cubic K₈TaMo₇O₂₄ [Pm3̄m] by DFT (r2SCAN) => mass per unit volume 5.31 g/cc, formation energy with respect to competing phases 9 meV atom⁻¹, E_coh 5.37 eV atom⁻¹, electronic DOS g(EF) 0.23 per eV per atom
La2Pd15Au2 [R-3m] by DFT (r2SCAN) => mass per unit volume 11.41 g/cc, formation energy with respect to competing phases 24 meV atom⁻¹, E_coh 4.39 eV atom⁻¹, electronic DOS g(EF) 1.04 per eV per atom
tetragonal LuMgAu₂Sn₂ [P4̄m2] by DFT (r2SCAN) => mass per unit volume 9.86 g/cc, formation energy with respect to competing phases 26 meV atom⁻¹, E_coh 3.86 eV atom⁻¹, electronic DOS g(EF) 0.33 per eV per atom
K6InP2 [I4/mcm] by r2SCAN+rVV10 => mass per unit volume 1.46 g/cc, formation energy with respect to competing phases 124 meV atom⁻¹, E_coh 1.95 eV atom⁻¹, electronic DOS g(EF) 0.39 per eV per atom
orthorhombic Li₃TaMo₂Os₂Ir₄ [Immm] by r2SCAN+rVV10 => mass per unit volume 15.46 g/cc, formation energy with respect to competing phases 97 meV atom⁻¹, E_coh 6.31 eV atom⁻¹, electronic DOS g(EF) 0.11 per eV per atom
AgP2 [P21/c] by DFT (r2SCAN) => mass per unit volume 4.96 g/cc, formation energy with respect to competing phases 0 meV atom⁻¹, E_coh 3.26 eV atom⁻¹; vs experiment: density 5.01 g/cm³
full-Heusler Ru₂TiGe by r2SCAN+rVV10 => mass per unit volume 9.81 g/cc, formation energy with respect to competing phases -217 meV atom⁻¹, E_coh 6.37 eV atom⁻¹
tetragonal GeSi₆Se₁₂S₂ [I4̄] by DFT (r2SCAN) => mass per unit volume 2.24 g/cc, formation energy with respect to competing phases 35 meV atom⁻¹, E_coh 3.74 eV atom⁻¹